formula; symmetry; case; theory; remark; result
MoTa6; R-3; (10-11) face, t_film = 8.2 Å; mBEEF; doubtful: it includes the strain energy of another functional's geometry; surface energy per unit area 2.78 J m⁻²
InAg4; I4/m; -; LDA; -; DOS within ~0.4 eV of EF 0.284 states/eV per atom
GaRhLa; P4/nmm; (100) face, t_film = 8.6 Å; HSE06; -; DOS within ~0.2 eV of EF 0.496 states/eV per atom
Ga5PdLa; P4/mmm; neutral C_i defect, 28-atom supercell, elemental reference states; HSE06; doubtful: it includes the strain energy of another functional's geometry; formation energy E_f 1.56 eV
InPd6La2; P-3m1; (10-11) face, t_film = 7.7 Å; SG4; -; DOS within ~0.2 eV of EF 0.390 states/eV per atom
ordered Sn0.5Ge0.25Si0.25; Ama2; (100) face, H-terminated 8.5 Å slab; HSE06; -; CBM depth below vacuum 3.40 eV
Al4GaIn2P7; Imm2; Pb_In defect, site fraction 1/4; LDA; doubtful: it includes the strain energy of another functional's geometry; ΔE_sub 1.69 eV
FrRb3Se2; P-4m2; neutral Fr vacancy, 24-atom cell, from the pure elements; r2SCAN; -; formation energy E_f 2.66 eV
CrTiZrN3; I4mm; neutral Cr-on-Zr antisite, 30-atom cell, from the pure elements; PBEsol; -; formation energy E_f 2.67 eV
IrRuSrSi2; I-4m2; -; MACE-MPA-0 (machine-learned potential); -; lowest q = 0 optical phonon frequency ν_opt (minus sign if imaginary) 114.3 1/cm
ordered LiBa0.5Sr0.5Bi; P-3m1; (11-20) face, t_film = 7.4 Å; HSE06; -; CBM depth below vacuum 2.86 eV
rhombohedral LaGaO3; R-3c; W substituting for La, 1 in 6; r2SCAN; doubtful; largest on-site spin moment 1.721 μB